Computed values

PBEsol gives Ni substituting for Bi in Bi2CuO4 [P4/ncc] (1 in 8) (remark: not the ground state) a substitutional energy of 2.17 eV.
HSE06 gives Fe at the Mg position (4-fold site) in majindeite (Mg2Mo3O8) (1 in 4) (remark: doubtful: it includes the strain energy of another functional's geometry) a substitutional energy of 2.98 eV.
PBEsol gives In at the Zn position (site 1 of 2) in ZnTe [Pmmn] (1 in 12) a substitutional energy of 1.04 eV.
r²SCAN+SOC predicts that Al at the Ga position in La5Ru3Ga2 [I2_13] (1 in 8) (remark: doubtful: it includes the strain energy of another functional's geometry) has a substitutional energy of 0.23 eV.
MS0 gives In at the Cd position (site 1 of 3) in Mg3Cd3Se2Te4 [P3m1] (1 in 9) (remark: doubtful: it includes the strain energy of another functional's geometry) a substitutional energy of 1.14 eV.
HSE06 gives Ag substituting for Ir in TiIrAu [C2/m] (1 in 12) a substitutional energy of 1.03 eV.
PBEsol gives Cd at the In position (site 1 of 5) in In5Al2Sb7 [Cm] (1 in 15) a substitutional energy of 0.41 eV.
optB88-vdW predicts that Hg at the Ag position (10-fold site) in SrAgO2 [C2/m] (1 in 6) (remark: doubtful: it includes the strain energy of another functional's geometry) has a substitutional energy of -0.35 eV.
rev-vdW-DF2 gives As at the Si position (5-fold site) in La2Pt4CuSi3 [C222] (1 in 9) (remark: doubtful: it includes the strain energy of another functional's geometry) a substitutional energy of 0.47 eV.
PBEsol gives Ge at the In position (site 3 of 3) in In3GaAs4 [P-4m2] (1 in 12) (remark: doubtful) a substitutional energy of 0.78 eV.
HSE06 gives Cu at the Cd position in Fr2CdTe2 [Ibam] (1 in 6) a substitutional energy of 1.66 eV.
r²SCAN+D3(BJ) predicts that Sn at the In position in InPS2Se2 [P1] (1 in 6) (remark: doubtful) has a substitutional energy of 1.45 eV.
r²SCAN+rVV10 gives Zn at the Al position in LaYAl2 [Fm-3m] (1 in 16) a substitutional energy of 0.08 eV.
HSE06 gives Au at the Pd position in LaPd [Pnma] (1 in 16) a substitutional energy of 0.24 eV.
r2SCAN gives Sn at the Pd position (4-fold site) in Pd2Si [P31m] (1 in 18) a substitutional energy of 3.37 eV.
TM predicts that P at the Ge position (site 3 of 6) in Sn2SiGe3 [P1] (1 in 12) (remark: doubtful: it includes the strain energy of another functional's geometry) has a substitutional energy of 0.22 eV.
r2SCAN predicts that Cd substituting for Si in Bi4Si3O12 [I-43d] (1 in 6) has a substitutional energy of 10.01 eV.
r2SCAN gives S at the Sb position in AuSnSb [P2_13] (1 in 8) a substitutional energy of -0.24 eV.
r²SCAN+SOC gives Ta substituting for Y in Y2Pd6P3 [P31m] (1 in 6) (remark: doubtful: it includes the strain energy of another functional's geometry) a substitutional energy of 3.70 eV.
HSE06 predicts that P at the S position (site 1 of 3) in Pb5SnS3Se3 [Pmm2] (1 in 12) (remark: doubtful) has a substitutional energy of 1.80 eV.
PET-OMat-S (machine-learned potential) predicts that C substituting for P (next to 3 Al and 1 Ga) in Ga5Al3N6P2 [Cm] (1 in 4) has a substitutional energy of 0.47 eV.
PBEsol gives Ca substituting for Sr (5-fold site) in Sr5InGa5 [P-6m2] (1 in 15) a substitutional energy of -0.11 eV.
r²SCAN+SOC predicts that Si substituting for P (site 2 of 2) in Al3NPAs [P1] (1 in 8) (remark: doubtful: it includes the strain energy of another functional's geometry) has a substitutional energy of 2.47 eV.
r2SCAN predicts that Sb at the Se position (next to 1 Cu and 2 Sc) in BaScCuSe3 [P2_1/m] (1 in 12) has a substitutional energy of 2.99 eV.
r2SCAN predicts that Fe at the Cu position in ZrNiCuAl [F-43m] (1 in 8) (remark: doubtful) has a substitutional energy of 0.47 eV.
GAM gives S substituting for O (site 1 of 4) in BaH2Cu3V2O10 [C2/m] (1 in 20) (remark: not the ground state; doubtful: it includes the strain energy of another functional's geometry) a substitutional energy of 1.69 eV.
PBEsol gives Cd at the Ga position in ZrNbGa [I4/mmm] (1 in 10) a substitutional energy of 1.89 eV.
LDA gives Zn at the Mg position in Mg2CuAlSe4 [I-42m] (1 in 8) (remark: doubtful: it includes the strain energy of another functional's geometry) a substitutional energy of 1.14 eV.
r2SCAN predicts that P at the Al position in beta-Al2TiO5 (1 in 12) has a substitutional energy of 5.83 eV.
SOGGA gives Bi substituting for Sn in Au4In2SnSb [I4/mmm] (1 in 4) (remark: doubtful: it includes the strain energy of another functional's geometry) a substitutional energy of 0.38 eV.
MS0 gives Al at the Pt position in pyrochlore Bi2Pt2O7 (1 in 8) (remark: doubtful: it includes the strain energy of another functional's geometry) a substitutional energy of -5.95 eV.
r²SCAN+SOC gives Cd substituting for Ga in CaAg2Ga2 [I4/mmm] (1 in 18) (remark: doubtful: it includes the strain energy of another functional's geometry) a substitutional energy of 0.49 eV.